First-principles data

Cu on Zn's site next to S on O's site in wurtzite ZnO [P63mc] (charge 0, spin 1/2, about Cs symmetry, nucleus: Cu with 3 O at 1.91 to 2.12 Å and 1 S at 2.22 Å, part of the defect and with the most spin) was studied in HSE06 hybrid DFT (remark: transition-metal guests' couplings missed their lab check; much of the isotropic part may be the PAW potential's error; the orbital term is left out, and may be large), where its ⁶³Cu principal hyperfine coupling constant (smallest in magnitude) equals -71.4 MHz, its principal copper-63 hyperfine component of intermediate magnitude equals 177 MHz, its principal copper-63 hyperfine component of greatest magnitude equals -697 MHz and its core-polarization contribution to the isotropic hyperfine coupling constant of ⁶³Cu equals -213 MHz.